Computed values

An atomically thin sheet of ordered As2S1.5Se1.5 was studied in DFT-LDA, where its ionization energy equals 5.8 eV.

An atomically thin sheet of BiSbSeTe2 (uniaxial strain of +0.8% in the sheet plane, transverse to the shortest primitive vector) was studied in DFT (PBEsol) (remark: doubtful: the k-points may have missed a band edge, or a crossing of bands), where its ionization energy equals 5.3 eV.

Within PBEsol+SOC, a sheet of InGaS2 (remark: doubtful) is found to have an ionization energy of 6.6 eV.

Within DFT (PBE), an atomically thin sheet of InBiSe3 (uniaxial strain of +2.4% in the sheet plane, transverse to the shortest primitive vector) is found to have an ionization energy of 5.8 eV.

Within r2SCAN meta-GGA, a sheet of Ga2TeSe (remark: doubtful) is found to have an ionization energy of 5.8 eV.

An atomically thin sheet of MgCl2 was studied in DFT (PBEsol), where its ionization energy equals 8.2 eV.

Within HSE06 hybrid DFT, an atomically thin sheet of ordered InSe0.5S0.5 (remark: doubtful) is found to have an ionization energy of 6.8 eV.

Within DFT (PBE), a sheet of GeSb2Se2Te2 (remark: doubtful) is found to have an ionization energy of 5.8 eV.